Relaxed structures from a DFT study of F on O's site next to F on O's site in Si2N2O (Cmc21)

They can include metastable forms, forms that only their symmetry keeps from distorting, and reference structures, such as a clean host or a free molecule. Many lattices were held, and may come from another functional. Learned potentials proposed many of the starting structures, and made any amorphous part.

A supercell with the defect (2 F, 64 N, 30 O and 64 Si atoms, charge -1, net moment 1 μB), relaxed in HSE06:
160
Lattice="4.4423 8.2515 -9.7118 -4.4423 -8.2515 -9.7118 -13.327 -2.7505 0" pbc="T T T"
N -1.862 -0.649 -18.66
Si -11.778 -3.575 -16.981
Si -10.488 -0.85 -17.029
Si -7.306 -0.829 -17.014
Si -1.551 -0.819 -16.983
O -8.891 -1.13 -16.838
O -13.329 -3.945 -16.633
N -11.341 -2.093 -16.204
N -6.401 -2.075 -16.24
N -2.502 -2.066 -16.244
N -6.922 0.672 -16.241
N -1.992 0.663 -16.205
Si -10.462 -4.676 -14.568
Si -7.318 -4.686 -14.562
Si -11.761 -1.931 -14.558
Si -6.018 -1.934 -14.57
Si -2.865 -1.927 -14.572
Si -10.458 0.81 -14.578
Si -7.302 0.818 -14.573
Si -1.594 0.829 -14.555
O -8.889 -4.352 -14.328
O -4.443 -1.62 -14.331
O -8.88 1.119 -14.339
O -0.013 1.146 -14.321
N -10.819 -6.189 -13.808
N -11.388 -3.441 -13.8
N -6.401 -3.438 -13.814
N -2.478 -3.432 -13.815
N -10.844 -0.684 -13.803
N -6.927 -0.685 -13.811
N -1.959 -0.681 -13.799
N -6.408 2.075 -13.81
N -2.525 2.076 -13.805
Si -7.272 -6.374 -12.122
Si -10.436 -6.344 -12.135
Si -11.753 -3.585 -12.13
Si -6.022 -3.588 -12.143
Si -2.861 -3.584 -12.144
Si -10.459 -0.832 -12.138
Si -7.307 -0.835 -12.141
Si -1.586 -0.822 -12.132
Si -6.085 1.969 -12.127
Si -2.895 1.955 -12.134
Si -1.533 4.694 -12.143
Si 1.655 4.715 -12.132
O -8.863 -6.678 -11.884
O -13.333 -3.871 -11.878
O -4.441 -3.858 -11.935
O -8.883 -1.154 -11.912
O -4.489 1.749 -11.867
O 0.06 4.473 -11.889
N -15.28 -7.584 -11.393
N -11.394 -7.571 -11.39
N -10.821 -4.828 -11.384
N -6.936 -4.834 -11.393
N -11.373 -2.075 -11.378
N -6.401 -2.08 -11.382
N -2.483 -2.079 -11.379
N -10.823 0.671 -11.379
N -6.933 0.669 -11.382
N -1.999 0.684 -11.383
N -6.621 3.436 -11.378
N -2.441 3.444 -11.384
N 2.186 6.183 -11.38
F -4.46 -6.094 -10.245
Si -16.467 -10.142 -9.721
Si -14.941 -7.468 -9.712
Si -11.766 -7.436 -9.715
Si -5.739 -7.375 -9.719
Si -10.447 -4.683 -9.712
Si -7.276 -4.713 -9.711
Si -11.759 -1.922 -9.711
Si -6.018 -1.932 -9.713
Si -2.865 -1.931 -9.712
Si -10.454 0.831 -9.707
Si -7.3 0.83 -9.709
Si -1.599 0.842 -9.716
Si -6.105 3.63 -9.734
Si -2.899 3.609 -9.732
Si -1.521 6.338 -9.731
Si 1.683 6.376 -9.733
O -4.495 3.919 -9.588
O 0.072 6.635 -9.573
O -13.351 -7.197 -9.46
O -8.863 -4.423 -9.461
O -4.442 -1.615 -9.484
O -8.876 1.128 -9.47
O -0.014 1.139 -9.49
N -15.389 -8.954 -8.967
N -11.315 -8.923 -8.958
N -10.877 -6.173 -8.954
N -6.833 -6.198 -8.963
N -11.357 -3.425 -8.958
N -6.4 -3.43 -8.953
N -2.481 -3.429 -8.952
N -10.848 -0.673 -8.952
N -6.918 -0.675 -8.952
N -1.966 -0.668 -8.957
N -6.399 2.092 -8.963
N -2.515 2.096 -8.965
N -1.96 4.84 -8.963
N 1.979 4.842 -8.958
N -7.013 4.846 -8.944
F -4.447 -7.202 -8.322
Si -10.458 -6.327 -7.292
Si -7.285 -6.342 -7.312
Si -11.743 -3.579 -7.287
Si -6.018 -3.583 -7.283
Si -2.863 -3.582 -7.282
Si -10.457 -0.824 -7.284
Si -7.3 -0.826 -7.282
Si -1.575 -0.825 -7.289
Si -6.021 1.936 -7.294
Si -2.875 1.929 -7.29
Si -1.579 4.673 -7.292
Si 1.58 4.685 -7.294
O -8.877 -6.632 -7.111
O -13.323 -3.884 -7.07
O -8.878 -1.142 -7.058
O -4.447 1.606 -7.054
O 0 4.358 -7.073
O -4.441 -3.888 -7.043
N -15.282 -7.589 -6.533
N -10.837 -4.824 -6.521
N -6.942 -4.825 -6.526
N -11.366 -2.075 -6.528
N -6.38 -2.069 -6.523
N -2.477 -2.074 -6.523
N -10.835 0.681 -6.527
N -6.927 0.681 -6.529
N -1.956 0.682 -6.535
N -6.388 3.432 -6.527
N -2.496 3.43 -6.527
Si -7.33 -4.664 -4.857
Si -11.764 -1.92 -4.86
Si -5.985 -1.92 -4.853
Si -10.452 0.817 -4.853
Si -7.299 0.823 -4.855
Si -1.564 0.832 -4.863
Si -10.493 -4.655 -4.837
Si -2.82 -1.911 -4.839
O -0.001 1.216 -4.652
O -8.909 -4.325 -4.608
O -4.406 -1.593 -4.609
O -8.875 1.135 -4.62
N -11.478 -3.445 -4.1
N -6.367 -3.435 -4.105
N -2.457 -3.427 -4.101
N -10.826 -0.694 -4.103
N -6.928 -0.687 -4.099
N -1.846 -0.692 -4.102
N -2.508 2.053 -4.102
Si -12.036 -3.551 -2.428
Si -10.5 -0.868 -2.414
Si -7.335 -0.834 -2.429
Si -1.289 -0.799 -2.428
O -8.909 -1.169 -2.188
N -11.475 -2.08 -1.68
N -6.393 -2.062 -1.678
N -1.851 0.669 -1.678
